{"formula": "CuPd(110) in contact with rutile-type RuO2(100)", "xc": "r2SCAN+rVV10", "interface separation energy [J/m²]": 1.68, "metal–substrate work of adhesion Wa (not exceeding 2σ_metal) [J/m²]": 1.68, "contact angle θ [deg]": 98, "interface distance d_int [Å]": 1.54}
{"formula": "Zn(0001) in contact with rutile-type MgF2(110)", "xc": "r2SCAN+rVV10", "remark": "this method failed a lab check: a work of adhesion's change between two substrates", "interface separation energy [J/m²]": 0.38, "metal–substrate work of adhesion Wa (not exceeding 2σ_metal) [J/m²]": 0.38, "contact angle θ [deg]": 110}